According to HSE06 ΔSCF on r2SCAN geometries, a Ga atom (neighbours O at 1.85, 1.85 and 1.86 Å; H at 1.63 Å; nearest metal Zn at 3.17 Å; 1.63 Å from the defect) at an O vacancy holding one H (charge +1; as H on metal; the missing O was bonded to 2 Ga and 1 Zn; nearest metals Ga at 1.8 Å, Zn at 2.0 Å, Ga at 2.8 Å, Zn at 3.2 Å and In at 3.3 Å) in am-InGaZnO4 (remark: not checked against measurements; a learned potential made the glass; without the cell's charged background, about 0.2 eV higher per unit of positive charge) has a core-level Ga 2p binding-energy shift (relative to its element's mean in the defect-free film) of 0.43 eV.
At the PBEsol ΔSCF on r2SCAN geometries level, Sn_Ga in monoclinic Ga2O3 (charge +1, on the Ga site with 6 O at 1.94 to 2.07 Å, atom: Ga with 6 O at 1.92 to 2.13 Å, 3.1 Å from the defect) (remark: such values missed their lab check, which had only other elements) shows a core-level Ga 2p binding-energy shift (relative to the same site in the perfect crystal) of 0.44 eV and a core-level Ga 2p binding-energy shift (relative to the mean over Ga's sites in the perfect crystal) of 0.37 eV.
According to r2SCAN ΔSCF, Li_i in hexagonal GaN (charge +1, atom: Ga with 4 N at 1.89 to 2.01 Å and 1 Li at 2.32 Å, 2.3 Å from the defect) (remark: such values missed their lab check, which had only other elements) has a core-level Ga 2p binding-energy shift (relative to the perfect crystal) of 0.63 eV, an initial-state part of the Ga 2p shift (relative to the perfect crystal) of 0.69 eV and a final-state (screening) part of the Ga 2p shift (relative to the perfect crystal) of -0.06 eV.
According to LAK ΔSCF on r2SCAN geometries, a Ga atom (with a share of the trapped electrons; neighbours O at 1.86, 1.87 and 1.94 Å; nearest metal In at 2.53 Å; 2.6 Å from the defect) at interstitial H (charge -1; as a hydroxyl; nearest metals Ga at 2.6 Å, In at 2.6 Å, In at 2.6 Å, In at 2.7 Å and In at 3.2 Å) in amorphous oxide of In and Ga in the atomic ratio 1:1 (remark: not checked against measurements; a learned potential made the glass; it may ionize in a larger cell; metals trap two of the electrons, and in HSE06 such forms are almost never as stable as charge +1; without the cell's charged background, about 0.2 eV higher per unit of positive charge) has a core-level Ga 2p binding-energy shift (relative to its element's mean in the defect-free film) of -0.74 eV.
At the LAK ΔSCF on r2SCAN geometries level, a Ga atom (with a share of the trapped electrons; neighbours O at 1.86, 1.91 and 1.94 Å; nearest metal Zn at 2.38 Å; 1.71 Å from the defect) at an O vacancy (charge 0; the missing O was bonded to 2 In, 1 Ga and 1 Zn; nearest metals Ga at 1.7 Å, Zn at 1.7 Å, In at 2.5 Å, In at 3.0 Å and Ga at 3.5 Å) in a-InGaZnO (In:Ga:Zn = 5:1:3) (remark: not checked against measurements; a learned potential made the glass) shows a core-level Ga 2p binding-energy shift (relative to its element's mean in the defect-free film) of -0.78 eV.
At the LAK ΔSCF on r2SCAN geometries level, a Ga atom (with a share of the trapped electrons; neighbours O at 1.87, 1.89 and 2.08 Å; nearest metal Ga at 2.52 Å; 1.71 Å from the defect) at an O vacancy (charge 0; the missing O was bonded to 3 Ga; nearest metals Ga at 1.6 Å, Ga at 1.7 Å, Ga at 2.4 Å, Ga at 2.8 Å and Ga at 3.2 Å) in a-InGaZnO (In:Ga:Zn = 1:4:1) (remark: not checked against measurements; a learned potential made the glass) shows a core-level Ga 2p binding-energy shift (relative to its element's mean in the defect-free film) of -0.19 eV.
At the LAK ΔSCF on r2SCAN geometries level, a Ga atom (neighbours O at 1.85, 1.87 and 1.92 Å; H at 1.58 Å; nearest metal Zn at 2.81 Å; 1.58 Å from the defect) at an O vacancy holding one H (charge +1; as H on metal; the missing O was bonded to 2 Ga and 1 Zn; nearest metals Ga at 1.8 Å, Zn at 2.2 Å, Ga at 2.8 Å, Ga at 3.1 Å and Ga at 3.3 Å) in amorphous Ga-Zn oxide (Ga:Zn = 2:1) (remark: not checked against measurements; a learned potential made the glass; without the cell's charged background, about 0.2 eV higher per unit of positive charge) shows a core-level Ga 2p binding-energy shift (relative to its element's mean in the defect-free film) of -0.09 eV.
At the HSE06 ΔSCF on r2SCAN geometries level, a Ga atom (with a share of the trapped electrons; neighbours O at 1.85, 1.85 and 1.87 Å; nearest metal In at 2.56 Å; 2.82 Å from the defect) at interstitial H (charge -1; as a hydroxyl; nearest metals Ga at 2.5 Å, In at 2.7 Å, Ga at 2.8 Å, In at 3.0 Å and Zn at 3.1 Å) in a-InGaZnO (In:Ga:Zn = 1:1:2) (remark: not checked against measurements; a learned potential made the glass; the structure isn't a minimum in HSE06; metals trap two of the electrons, and in HSE06 such forms are almost never as stable as charge +1; includes a lasting rearrangement of the glass; without the cell's charged background, about 0.2 eV higher per unit of positive charge) shows a core-level Ga 2p binding-energy shift (relative to its element's mean in the defect-free film) of -0.53 eV.
According to r2SCAN ΔSCF, the metal atom (of those within 4 Å) whose 1s level changes most at interstitial H (charge +1) in a-InGaZnO (In:Ga:Zn = 2:3:1) (remark: not checked against measurements; a learned potential made the glass; without the cell's charged background, about 0.2 eV higher per unit of positive charge) has a core-level Ga 2p binding-energy shift (relative to its element's mean in the defect-free film, mean over 5 sites where that is Ga) of 0.31 eV, a core-level Ga 2p binding-energy shift (relative to its element's mean in the defect-free film, lowest of 5 sites where that is Ga) of -0.05 eV and a core-level Ga 2p binding-energy shift (relative to its element's mean in the defect-free film, highest of 5 sites where that is Ga) of 0.52 eV.
At the r2SCAN ΔSCF level, a Ga atom (neighbours O at 1.85, 1.87 and 1.89 Å; H at 1.54 Å; nearest metal Ga at 3.02 Å; 1.54 Å from the defect) at interstitial H (charge -1; as H on metal; nearest metals Ga at 1.5 Å, Ga at 1.8 Å, Ga at 3.0 Å, Ga at 3.1 Å and Ga at 3.2 Å) in amorphous oxide of Ga and Zn in the atomic ratio 5:1 (remark: not checked against measurements; a learned potential made the glass; usually not the lowest form at this charge; without the cell's charged background, about 0.2 eV higher per unit of positive charge) shows a core-level Ga 2p binding-energy shift (relative to its element's mean in the defect-free film) of -0.23 eV.